Calculations on the gas-phase protolysis SiH3N(CH3)2 + N2H4 → SiH2(N(CH3)2)(NHNH2) + H2 with r²SCAN-D4//ωB97X-D3(BJ) (remark: the same calculation in ωB97M-V missed its lab check on activation energies) yield a 298 K activation enthalpy for the singlet channel measured from the separated-reactant asymptote of 111.8 kJ mol⁻¹.
With ωB97M-V//PBE0-D3(BJ), we obtain for the gas-phase reaction SeHI → Se + HI (remark: not checked against measurements; the products need a change of spin) a one-step enthalpic barrier at 298 K of 219.2 kJ mol⁻¹, a one-step free-energy barrier, ΔG‡, at T = 298 K and p = 1 bar of 218 kJ mol⁻¹, a one-step free-energy barrier, ΔG‡, at T = 500 K and p = 1 bar of 217 kJ mol⁻¹ and a one-step free-energy barrier, ΔG‡, at T = 700 K and p = 1 bar of 217 kJ mol⁻¹.
With PW6B95-D3(BJ)//ωB97X-D3(BJ), we obtain for the gas-phase protolysis IrCp(CO)2 + HI → IrI(CO)2 + CpH (remark: the same calculation in ωB97M-V missed its lab check on activation energies) a 298 K activation enthalpy for the singlet channel measured from the separated-reactant asymptote of 104.6 kJ mol⁻¹.
With PW6B95-D3(BJ)//ωB97X-D3(BJ), we obtain for the gas-phase protolysis MoCp(CO)2(NO) + N2H4 → Mo(NH2NH)(CO)2(NO) + CpH (remark: the same calculation in ωB97M-V missed its lab check on activation energies; the saddle lies below the separated products) a 298 K activation enthalpy for the singlet channel measured from the separated-reactant asymptote of 117.2 kJ mol⁻¹.
With r²SCAN-D4//ωB97X-D3(BJ), we obtain for the gas-phase silylation Mo((CH3)3CN)2(N(CH3)2)2 + SiH4 → Mo((CH3)3CN)2(N(CH3)2)(SiH3) + HN(CH3)2 (remark: not checked against measurements) a 298 K activation enthalpy for the singlet channel measured from the separated-reactant asymptote of 117.1 kJ mol⁻¹.
Calculations on the gas-phase reaction W(NtBu)2(OtBu)2 → W(NtBu)2(OH)(OtBu) + Me2C=CH2 with PBE0-D3(BJ)//ωB97M-V (remark: not checked against measurements) yield a one-step enthalpic barrier at 298 K of 210.7 kJ mol⁻¹.
With PBE0-D3(BJ), we obtain for the gas-phase reaction Ga(OMe)3 + NH3 → Ga(NH2)(OMe)2 + MeOH (remark: not checked against measurements; the saddle lies below the separated products; the reactants first form a complex; the barrier from the reactants' complex may be much higher) a one-step activation enthalpy at 298 K relative to the separated reactants of -34.1 kJ mol⁻¹ and an activation entropy ΔS‡ at 298 K and 1 bar, elementary step, referenced to the isolated reactants of -154 J/(mol K).
Calculations on the gas-phase reaction InH2(CF3) → InH + CHF3 with ωB97M(2)//PBE0-D3(BJ) (remark: not checked against measurements) yield a one-step enthalpic barrier at 298 K of 231.6 kJ mol⁻¹.
With PBE0-D3(BJ), we obtain for the gas-phase reaction Ag(Me-amd) + H2O → Ag(OH) + HMe-amd (Me-amd: N,N'-dimethylacetamidinato) (remark: not checked against measurements; the saddle lies below the separated products; the reactants first form a complex; the barrier from the reactants' complex may be much higher) a one-step activation enthalpy at 298 K relative to the separated reactants of -69.4 kJ mol⁻¹ and an activation entropy ΔS‡ at 298 K and 1 bar, elementary step, referenced to the isolated reactants of -159 J/(mol K).
With PBE0-D3(BJ)//ωB97X-D3(BJ), we obtain for the gas-phase abstraction pathway from ZrCl4 + H to ZrCl3 + HCl (remark: the same calculation in ωB97M-V missed its lab check on activation energies; the saddle lies below the separated products) an activation enthalpy at 298 K relative to the separated reactants on the doublet surface of 41.9 kJ mol⁻¹.
With rev-vdW-DF2//PBE0-D3(BJ), we obtain for the gas-phase reaction Ta(N(CH3)2)5 → Ta(CH3NCH2)(N(CH3)2)3 + HN(CH3)2 (remark: the same calculation in ωB97M-V missed its lab check on main-group barriers) an enthalpy barrier at 298 K for one step of 122.5 kJ mol⁻¹.
With PBE0-D3(BJ), we obtain for the gas-phase reaction Hf(NEtMe)4 + H2O → Hf(NEtMe)3(OH) + HNEtMe (remark: not checked against measurements; the reactants first form a complex; the barrier from the reactants' complex may be much higher) a one-step activation enthalpy at 298 K relative to the separated reactants of -22.2 kJ mol⁻¹ and an activation entropy ΔS‡ at 298 K and 1 bar, elementary step, referenced to the isolated reactants of -164 J/(mol K).
With ωB97M-V//PBE0-D3(BJ), we obtain for the gas-phase reaction Ir(thd)(CO)2 + H2 → IrH(CO)2 + Hthd (thd: 2,2,6,6-tetramethyl-3,5-heptanedionato) (remark: not checked against measurements; the saddle lies below the separated products; oxidative addition wasn't searched) a one-step activation enthalpy at 298 K relative to the separated reactants of 131.8 kJ mol⁻¹, a ΔG‡ (298 K, 1 bar), one step, relative to separated reactants of 161 kJ mol⁻¹, a ΔG‡ (500 K, 1 bar), one step, relative to separated reactants of 183 kJ mol⁻¹ and a ΔG‡ (700 K, 1 bar), one step, relative to separated reactants of 206 kJ mol⁻¹.
With CCSD(T)//PBE0-D3(BJ), we obtain for the gas-phase reaction SiMe2(OMe)2 + HF → SiMeF(OMe)2 + CH4 (remark: not checked against measurements; the barrier from the reactants' complex may be much higher) a one-step activation enthalpy at 298 K relative to the separated reactants of 139.8 kJ mol⁻¹.
With ωB97M-V//ωB97X-D3(BJ), we obtain for the gas-phase silylation CoCp2 + SiH4 → Co(SiH3)Cp + CpH (remark: not checked against measurements; the saddle lies below the separated products; part of the path wasn't followed, so the barrier may be higher) an activation enthalpy at 298 K relative to the separated reactants on the doublet surface of 132.0 kJ mol⁻¹.
Calculations on the gas-phase reaction Ti(NMe2)3(NiPr2) → TiH(NMe2)3 + iPrN=CMe2 with ωB97M-V//PBE0-D3(BJ) (remark: not checked against measurements) yield a one-step enthalpic barrier at 298 K of 173.5 kJ mol⁻¹, a one-step free-energy barrier, ΔG‡, at T = 298 K and p = 1 bar of 176 kJ mol⁻¹, a one-step free-energy barrier, ΔG‡, at T = 500 K and p = 1 bar of 177 kJ mol⁻¹ and a one-step free-energy barrier, ΔG‡, at T = 700 K and p = 1 bar of 179 kJ mol⁻¹.
With PBE0-D3(BJ)//ωB97X-D3(BJ), we obtain for the gas-phase silylation reaction TiCl4 + Si2Cl6 → Ti(SiCl3)Cl3 + SiCl4 (remark: not checked against measurements) a 298 K activation enthalpy for the singlet channel measured from the separated-reactant asymptote of 207.8 kJ mol⁻¹.
With ωB97M-V//ωB97X-D3(BJ), we obtain for the gas-phase abstraction Cu(acac)2 + H → Cu(CH3C(O)CHC(CH2)O)(acac) + H2 (acac: acetylacetonate) (remark: this method missed its lab check on activation energies) an activation enthalpy at 298 K relative to the separated reactants on the triplet surface of 29.6 kJ mol⁻¹.
Calculations on vapor-phase SiH2Cl2 addition to MoOCl4 producing Mo(SiH2ClO)Cl5 with r²SCAN-D4//ωB97X-D3(BJ) (remark: not checked against measurements) yield a 298 K activation enthalpy for the singlet channel measured from the separated-reactant asymptote of 90.6 kJ mol⁻¹.
Calculations on the gas-phase reaction Si(NEt2)4 + HF → SiF(NEt2)3 + HNEt2 with PBE0-D3(BJ) (remark: not checked against measurements; the barrier from the reactants' complex may be much higher) yield a one-step activation enthalpy at 298 K relative to the separated reactants of 43.4 kJ mol⁻¹ and an activation entropy ΔS‡ at 298 K and 1 bar, elementary step, referenced to the isolated reactants of -149 J/(mol K).
Calculations on the gas-phase reaction AlHBr2 → AlBr + HBr with r²SCAN+rVV10//PBE0-D3(BJ) (remark: the same calculation in ωB97M-V missed its lab check on main-group barriers) yield an enthalpy barrier at 298 K for one step of 250.2 kJ mol⁻¹.
Calculations on the gas-phase ligand exchange SiF4 + SiH3N(CH3)2 → SiF3N(CH3)2 + SiH3F with CCSD(T)//ωB97X-D3(BJ) (remark: not checked against measurements) yield a 298 K activation enthalpy for the singlet channel measured from the separated-reactant asymptote of 45.1 kJ mol⁻¹.
Calculations on the gas-phase reaction GaH2(NHtBu) → GaH2(NH2) + Me2C=CH2 with ωB97M-V//PBE0-D3(BJ) (remark: not checked against measurements) yield a one-step enthalpic barrier at 298 K of 307.4 kJ mol⁻¹, a one-step free-energy barrier, ΔG‡, at T = 298 K and p = 1 bar of 305 kJ mol⁻¹, a one-step free-energy barrier, ΔG‡, at T = 500 K and p = 1 bar of 304 kJ mol⁻¹ and a one-step free-energy barrier, ΔG‡, at T = 700 K and p = 1 bar of 302 kJ mol⁻¹.
Calculations on the gas-phase protolysis NiCp2 + CH3OH → Ni(CH3O)Cp + CpH with ωB97M-V//ωB97X-D3(BJ) (remark: this method missed its lab check on activation energies; the saddle lies below the separated products) yield an activation enthalpy at 298 K relative to the separated reactants on the triplet surface of 94.5 kJ mol⁻¹.